DFT results

When CoPd2Ni (Cm) is calculated with PBEsol, the mean distance from the Pd site to its 12 nearest neighbours is 2.635 Å.